| Formula | Space group | Method | Remark | Result | experimental value |
|---|---|---|---|---|---|
| Y4CoSi2 | C2/m | r²SCAN | - | magnetization M 0.0 μ_B/atom | - |
| BiNbO4 | Cmc2_1 | DD-r2SCANH with spin-orbit coupling | - | calculated band gap Eg 4.3 eV | BiNbO4 (phase not stated): band gap = 2.6 eV |
| CoPd3Se4 | P4_2/m | r²SCAN | - | formation energy -0.3 eV per atom | - |
| Mn3MoN4 | P-3m1 | r²SCAN | - | max. atomic moment 3.94 μB; magnetic polarization J 0.00 T; magnitude of the spin polarisation of the Fermi-level density of states 0.00 %; ferromagnetic stabilization energy relative to the lowest competing magnetic order -161 meV per magnetic atom | - |
| NiRuTaO6 | Cmmm | r2SCAN+U | - | formation energy -2.0 eV per atom | - |
| CaMg4Te5 | P6_3/mmc | r2SCAN+rVV10 | the crystal is unstable | energy change ΔE on separating out solid tellurium 1.98 eV per Te atom | - |
| MnInGaAlO6 | P3m1 | HSE | - | calculated smallest direct band-gap energy Eg,dir 2.18 eV; density ρ 5.73 g/cm3; energy above the convex hull of competing phases 98 meV/atom | - |
| Cu2CoSbO5 | C2 | r2SCAN+U+rVV10 | - | density ρ 6.29 g/cm3; energy above the convex hull of competing phases 88 meV/atom; DOS(EF) 0.26 per eV per atom | - |